ωB97M-V/SMD//B3LYP-D4 predicts that Si–O bond cleavage in Si(OH)₂F-OSi(OH)₃ (a cluster model of SiO₂) by NH₂O⁻ in aqueous solution (3 additional explicit water molecules, 1 M etchant, associative mechanism) (remark: this method missed its lab check) has an electronic energy of the reactant complex relative to the separated reactants of -127.7 kJ/mol, an electronic energy of the first transition state relative to the separated reactants (Si-O forms and H transfer) of -98.5 kJ/mol, an electronic energy of the intermediate relative to the separated reactants (adduct) of -136.3 kJ/mol, an electronic energy of the second transition state relative to the separated reactants (Si-O breaks) of -72.4 kJ/mol and an electronic energy of the product complex relative to the separated reactants of -107.2 kJ/mol.

ωB97M-V/SMD//B3LYP-D4 predicts that the oxidation of the Si-Si bond in the silicon cluster model Si(SiH₃)₃-SiH₃ by H₂O₂ in aqueous solution (stepwise oxidative pathway, 1 M etchant, 3 added explicit waters) (remark: this method missed its lab check) has an electronic energy of the reactant complex relative to the separated reactants of -20.7 kJ/mol, an electronic energy of the first transition state relative to the separated reactants (Si-O forms and 2 H transfers) of 49.3 kJ/mol, an electronic energy of the intermediate relative to the separated reactants (with the bond whole) of 47.7 kJ/mol, an electronic energy of the second transition state relative to the separated reactants (Si-O forms, Si-Si breaks, O-O breaks and H transfer) of 70.2 kJ/mol and an electronic energy of the product complex relative to the separated reactants of -496.7 kJ/mol.

ωB97M-V/SMD//B3LYP-D4 predicts that acidic Sc–O hydrolysis (cluster: Sc(OH)₂(H₂O)-OSc(OH)₂(H₂O), model for: Sc₂O₃, etchant: aq. H₃O⁺) (hydrolysis reaction, 3 additional explicit waters, etchant concentration 1 mol/L) (remark: this method missed its lab check; includes the metal's uptake of water; the metal may hold too few waters; forms with a further bridge, which can be much lower, were left out) has an electronic energy of the reactant complex relative to the separated reactants of -202.8 kJ/mol, an electronic energy of the transition state relative to the separated reactants (Sc-O breaks) of -157.5 kJ/mol and an electronic energy of the product complex relative to the separated reactants of -158.1 kJ/mol.

ωB97M-V/SMD//B3LYP-D4 gives the aqueous oxidation of the Si-C bond of Si(OH)3-CH3 (a cluster model of a low-k organosilicate) by peracetic acid (stepwise oxidative pathway, 1 M etchant, 3 added explicit waters) (remark: this method missed its lab check) an electronic energy of the reactant complex relative to the separated reactants of -50.4 kJ/mol, an electronic energy of the first transition state relative to the separated reactants (Si-O forms) of 30.0 kJ/mol, an electronic energy of the intermediate relative to the separated reactants (adduct) of 18.1 kJ/mol and an electronic energy of the product complex relative to the separated reactants of -389.6 kJ/mol.

ωB97M-V/SMD//B3LYP-D4 predicts that the aqueous cleavage of the Si-C bond of Si(OH)3-CH=CH2 (a cluster model of a low-k film, as made or after a plasma) by acid hydrolysis with H3O⁺ (3 more waters included explicitly, 1 mol dm⁻³ etchant, proceeds directly with no adduct) (remark: this method missed its lab check; probably too high, as the hydronium must stay beside the bond) has an electronic energy of the reactant complex relative to the separated reactants of -40.0 kJ/mol, an electronic energy of the first transition state relative to the separated reactants (H transfer) of 75.8 kJ/mol, an electronic energy of the intermediate relative to the separated reactants (with the bond whole) of 25.6 kJ/mol, an electronic energy of the second transition state relative to the separated reactants (Si-O forms and Si-C breaks) of 37.9 kJ/mol and an electronic energy of the product complex relative to the separated reactants of -117.3 kJ/mol.

ωB97M-V/SMD//B3LYP-D4 predicts that the etch reaction of GeH₂(GeH₃)-GeH₃ with NH₄⁺/HF₂⁻ (germanium cluster model, Ge-Ge bond breaking, aqueous) (3 additional explicit water molecules, 1 M preassociated etchant, direct pathway without adduct formation) (remark: this method missed its lab check) has an electronic energy of the reactant complex relative to the separated reactants of -29.9 kJ/mol, an electronic energy of the first intermediate relative to the separated reactants (with the bond broken and a new group on the center) of 97.0 kJ/mol, an electronic energy of the second intermediate relative to the separated reactants (with the bond broken and a new group on the center) of 96.0 kJ/mol, an electronic energy of the third transition state relative to the separated reactants (H transfer) of 105.6 kJ/mol and an electronic energy of the product complex relative to the separated reactants of -17.4 kJ/mol.

ωB97M-V/SMD//B3LYP-D4 predicts that the aqueous cleavage of the Si-O bond of Si(OH)3-OSiF3 (a cluster model of SiO2) by HF with H3O⁺ (3 further explicit waters, etchant at 1 mol/L, its parts already together, associative path) (remark: this method missed its lab check) has an electronic energy of the reactant complex relative to the separated reactants of -45.5 kJ/mol, an electronic energy of the first transition state relative to the separated reactants (Si-F forms and H transfer) of -27.1 kJ/mol, an electronic energy of the intermediate relative to the separated reactants (adduct) of -58.3 kJ/mol, an electronic energy of the second transition state relative to the separated reactants (Si-O breaks and H transfer) of -35.4 kJ/mol and an electronic energy of the product complex relative to the separated reactants of -59.4 kJ/mol.

ωB97M-V/SMD//B3LYP-D4 predicts that Si–Si bond scission by OH⁻ in water for the silicon model cluster SiF₃–Si(SiH₃)₃ (3 additional explicit water molecules, 1 M etchant, associative mechanism) (remark: this method missed its lab check) has an electronic energy of the reactant complex relative to the separated reactants of -26.5 kJ/mol, an electronic energy of the first intermediate relative to the separated reactants (adduct) of -154.2 kJ/mol, an electronic energy of the second transition state relative to the separated reactants (Si-Si breaks) of -111.1 kJ/mol, an electronic energy of the second intermediate relative to the separated reactants (with the bond broken and a new group on the center) of -121.3 kJ/mol, an electronic energy of the third transition state relative to the separated reactants (H transfer) of -113.7 kJ/mol and an electronic energy of the third intermediate relative to the separated reactants (with the bond broken and a new group on the center) of -108.5 kJ/mol.

ωB97M-V/SMD//B3LYP-D4 gives the attack of two HF molecules in water that cleaves the W–O bond of WO₂(OH)-OWO₂OH (a molecular model of WO₃) (via initial addition of the incoming ligand to the metal, 1 M etchant as a preformed complex, 3 added explicit waters) (remark: this method missed its lab check; includes the metal's uptake of water; the metal may hold too few waters; forms with a further bridge, which can be much lower, were left out) an electronic energy of the reactant complex relative to the separated reactants of -58.9 kJ/mol, an electronic energy of the first transition state relative to the separated reactants (W-F forms) of -61.9 kJ/mol, an electronic energy of the first intermediate relative to the separated reactants (with the bond whole and a new group other than water on the metal) of -123.1 kJ/mol, an electronic energy of the second transition state relative to the separated reactants (3 H transfers) of -81.1 kJ/mol, an electronic energy of the second intermediate relative to the separated reactants (with the bond whole and a new group other than water on the metal) of -102.2 kJ/mol and an electronic energy of the product complex relative to the separated reactants of -82.5 kJ/mol.

ωB97M-V/SMD//B3LYP-D4 gives the aqueous cleavage of the Si-P bond of SiH2(OH)-PH2 (a cluster model of phosphorus-doped silicon) by F⁻ (3 additional explicit water molecules, 1 M etchant, associative mechanism) (remark: this method missed its lab check) an electronic energy of the reactant complex relative to the separated reactants of -41.4 kJ/mol, an electronic energy of the first transition state relative to the separated reactants (Si-F forms) of -28.8 kJ/mol, an electronic energy of the first intermediate relative to the separated reactants (adduct) of -42.0 kJ/mol, an electronic energy of the second transition state relative to the separated reactants (Si-P breaks) of -19.0 kJ/mol, an electronic energy of the second intermediate relative to the separated reactants (with the bond broken and a new group on the center) of -26.6 kJ/mol and an electronic energy of the third transition state relative to the separated reactants (H transfer) of -13.9 kJ/mol.

ωB97M-V/SMD//B3LYP-D4 gives the reaction Ge(OH)₃-OGe(OH)₃ + CH3COOH (aq, Ge-O cleavage, GeO₂ cluster model) (3 additional explicit water molecules, 1 M etchant, associative mechanism) (remark: this method missed its lab check) an electronic energy of the reactant complex relative to the separated reactants of -65.4 kJ/mol, an electronic energy of the first transition state relative to the separated reactants (Ge-O forms) of -33.3 kJ/mol, an electronic energy of the first intermediate relative to the separated reactants (adduct) of -54.8 kJ/mol, an electronic energy of the second transition state relative to the separated reactants (H transfer) of -32.5 kJ/mol, an electronic energy of the second intermediate relative to the separated reactants (adduct) of -46.7 kJ/mol and an electronic energy of the third transition state relative to the separated reactants (Ge-O breaks) of -37.9 kJ/mol.

ωB97M-V/SMD//B3LYP-D4 predicts that the aqueous-phase reaction of OH⁻ with the hydrogen-terminated Si10 cage that cleaves the Si(OH)₂-Si bond at an edge site representing the (100) surface (3 additional explicit water molecules, 1 M etchant, associative mechanism) (remark: this method missed its lab check) has an electronic energy of the reactant complex relative to the separated reactants of -93.6 kJ/mol, an electronic energy of the first transition state relative to the separated reactants (Si-O forms) of -41.1 kJ/mol, an electronic energy of the first intermediate relative to the separated reactants (adduct) of -84.5 kJ/mol, an electronic energy of the second transition state relative to the separated reactants (Si-Si breaks) of -77.8 kJ/mol, an electronic energy of the second intermediate relative to the separated reactants (with the bond broken and a new group on the center) of -118.6 kJ/mol and an electronic energy of the third transition state relative to the separated reactants (H transfer) of -81.9 kJ/mol.

ωB97M-V/SMD//B3LYP-D4 predicts that the aqueous cleavage of the Zr-N bond of ZrF3-NHZr(OH)3 (a cluster model of the oxidised surface of a nitride of Zr) by OH⁻ (3 further explicit waters, etchant at 1 mol/L, hydrolysis) (remark: this method missed its lab check; includes the metal's uptake of water; the metal may hold too few waters; forms with a further bridge, which can be much lower, were left out) has an electronic energy of the reactant complex relative to the separated reactants of -296.0 kJ/mol, an electronic energy of the transition state relative to the separated reactants (Zr-N breaks) of -237.6 kJ/mol and an electronic energy of the product complex relative to the separated reactants of -339.1 kJ/mol.

ωB97M-V/SMD//B3LYP-D4 gives aqueous-phase Si–O bond cleavage by H2O in a Si(CH₃)₂F-OSiH₃ cluster model of low-k organosilicate glass (associative pathway in pure water, 3 extra explicit H2O) (remark: this method missed its lab check) an electronic energy of the reactant complex relative to the separated reactants of -22.8 kJ/mol, an electronic energy of the first transition state relative to the separated reactants (Si-O forms and 2 H transfers) of 58.3 kJ/mol, an electronic energy of the intermediate relative to the separated reactants (adduct) of 42.1 kJ/mol, an electronic energy of the second transition state relative to the separated reactants (Si-O breaks and H transfer) of 42.3 kJ/mol and an electronic energy of the product complex relative to the separated reactants of -17.6 kJ/mol.

ωB97M-V/SMD//B3LYP-D4 predicts that the aqueous oxidation of the Si-Si bond of SiH2-Si on an edge of a ten-atom cage cut from silicon and capped with H, as on a (100) face (a cluster model of silicon) by peracetic acid (3 further explicit waters, etchant at 1 mol/L, one-step oxidation) (remark: this method missed its lab check) has an electronic energy of the reactant complex relative to the separated reactants of -31.1 kJ/mol, an electronic energy of the transition state relative to the separated reactants (2 Si-O bonds form, Si-Si breaks, O-O breaks and H transfer) of 70.5 kJ/mol and an electronic energy of the product complex relative to the separated reactants of -506.0 kJ/mol.

ωB97M-V/SMD//B3LYP-D4 gives Si–Ge bond oxidation in SiH₂(OH)-Ge(SiH₃)₃ (SiGe model cluster) by aqueous HO₂⁻ (stepwise oxidative pathway, 1 M etchant, 3 added explicit waters) (remark: this method missed its lab check) an electronic energy of the reactant complex relative to the separated reactants of -76.9 kJ/mol, an electronic energy of the first transition state relative to the separated reactants (Si-O forms) of -46.3 kJ/mol, an electronic energy of the intermediate relative to the separated reactants (adduct) of -78.4 kJ/mol, an electronic energy of the second transition state relative to the separated reactants (Ge-O forms, Si-Ge breaks, O-O breaks and H transfer) of -57.5 kJ/mol and an electronic energy of the product complex relative to the separated reactants of -502.3 kJ/mol.

ωB97M-V/SMD//B3LYP-D4 predicts that Si-N bond scission by aqueous NH₃ in Si(NHSiH₃)₂F-NHSiH₃ (a model cluster for Si3N4) (3 additional explicit water molecules, 1 M etchant, associative mechanism) (remark: this method missed its lab check) has an electronic energy of the reactant complex relative to the separated reactants of -26.8 kJ/mol, an electronic energy of the first transition state relative to the separated reactants (Si-O forms and H transfer) of -8.0 kJ/mol, an electronic energy of the first intermediate relative to the separated reactants (adduct) of -58.1 kJ/mol, an electronic energy of the second transition state relative to the separated reactants (H transfer) of -24.9 kJ/mol, an electronic energy of the second intermediate relative to the separated reactants (adduct) of -61.2 kJ/mol and an electronic energy of the third transition state relative to the separated reactants (Si-N forms) of -2.1 kJ/mol.

ωB97M-V/SMD//B3LYP-D4 gives Si–N bond scission by aqueous HF/HCl in the SiN_x model cluster Si(NHSiH₃)₃-NH₂ (3 additional explicit water molecules, 1 M preassociated etchant, associative pathway) (remark: this method missed its lab check) an electronic energy of the reactant complex relative to the separated reactants of -100.5 kJ/mol, an electronic energy of the first transition state relative to the separated reactants (Si-F forms and H transfer) of -89.4 kJ/mol, an electronic energy of the first intermediate relative to the separated reactants (adduct) of -144.8 kJ/mol, an electronic energy of the second transition state relative to the separated reactants (H transfer) of -142.5 kJ/mol, an electronic energy of the second intermediate relative to the separated reactants (adduct) of -169.1 kJ/mol and an electronic energy of the third transition state relative to the separated reactants (Si-N breaks) of -118.8 kJ/mol.

ωB97M-V/SMD//B3LYP-D4 predicts that cleavage of the Si–C bond in Si(OSiH₃)₃-CH₃, a molecular model of low-k organosilicate glass, by the HF₂⁻ ion in water (3 additional explicit water molecules, 1 M etchant, associative mechanism) (remark: this method missed its lab check) has an electronic energy of the reactant complex relative to the separated reactants of -29.3 kJ/mol, an electronic energy of the first transition state relative to the separated reactants (Si-F forms) of -12.3 kJ/mol, an electronic energy of the intermediate relative to the separated reactants (adduct) of -23.7 kJ/mol, an electronic energy of the second transition state relative to the separated reactants (Si-C breaks and H transfer) of 99.0 kJ/mol and an electronic energy of the product complex relative to the separated reactants of -159.7 kJ/mol.

ωB97M-V/SMD//B3LYP-D4 predicts that the aqueous cleavage of the Si-C bond of SiF3-CH3 (a cluster model of a low-k organosilicate) by OH⁻ (6 further explicit waters, etchant at 1 mol/L, associative path) (remark: this method missed its lab check) has an electronic energy of the reactant complex relative to the separated reactants of -14.9 kJ/mol, an electronic energy of the first transition state relative to the separated reactants (Si-O forms and H transfer) of -8.7 kJ/mol, an electronic energy of the intermediate relative to the separated reactants (adduct) of -117.3 kJ/mol, an electronic energy of the second transition state relative to the separated reactants (Si-O forms, Si-C breaks and H transfer) of 30.2 kJ/mol and an electronic energy of the product complex relative to the separated reactants of -209.5 kJ/mol.

ωB97M-V/SMD//B3LYP-D4 predicts that Ga–N bond cleavage in Ga(OH)₂(H₂O)-NHGa(OH)₂(H₂O) (a cluster model of GaN) by HF₂⁻ in aqueous solution (3 additional explicit water molecules, 1 M etchant, pathway in which the metal first binds the incoming group) (remark: this method missed its lab check; includes the metal's uptake of water; the metal may hold too few waters; forms with a further bridge, which can be much lower, were left out) has an electronic energy of the reactant complex relative to the separated reactants of -83.8 kJ/mol, an electronic energy of the first transition state relative to the separated reactants (Ga-F forms) of -56.5 kJ/mol, an electronic energy of the first intermediate relative to the separated reactants (with the bond whole and a new group other than water on the metal) of -90.0 kJ/mol, an electronic energy of the second transition state relative to the separated reactants (Ga-F forms and 2 H transfers) of -82.0 kJ/mol, an electronic energy of the second intermediate relative to the separated reactants (with the bond whole and a new group other than water on the metal) of -125.9 kJ/mol and an electronic energy of the third transition state relative to the separated reactants (Ga-N breaks) of -53.8 kJ/mol.

ωB97M-V/SMD//B3LYP-D4 predicts that the aqueous oxidation of the Si-C bond of Si(OH)3-CH3 (a cluster model of a low-k organosilicate) by H2O2 (3 further explicit waters, etchant at 1 mol/L, multistep oxidation) (remark: this method missed its lab check) has an electronic energy of the reactant complex relative to the separated reactants of -43.4 kJ/mol, an electronic energy of the first transition state relative to the separated reactants (Si-O forms and 2 H transfers) of 45.7 kJ/mol, an electronic energy of the intermediate relative to the separated reactants (adduct) of 37.1 kJ/mol and an electronic energy of the product complex relative to the separated reactants of -383.9 kJ/mol.

ωB97M-V/SMD//B3LYP-D4 predicts that the aqueous oxidation of the Ge-H bond of GeH(SiH3)2-H (a cluster model of SiGe) by H2O2 (3 further explicit waters, etchant at 1 mol/L, one-step oxidation) (remark: this method missed its lab check) has an electronic energy of the reactant complex relative to the separated reactants of -19.6 kJ/mol and an electronic energy of the product complex relative to the separated reactants of -386.3 kJ/mol.

ωB97M-V/SMD//B3LYP-D4 predicts that Si–C bond cleavage in the SiC or SiCO cluster model SiF₃-CH₂SiH₃ by OH⁻ in aqueous solution (3 additional explicit water molecules, 1 M etchant, associative mechanism) (remark: this method missed its lab check) has an electronic energy of the reactant complex relative to the separated reactants of -21.6 kJ/mol, an electronic energy of the intermediate relative to the separated reactants (adduct) of -132.1 kJ/mol, an electronic energy of the second transition state relative to the separated reactants (Si-O forms, Si-C breaks and H transfer) of 10.2 kJ/mol and an electronic energy of the product complex relative to the separated reactants of -221.2 kJ/mol.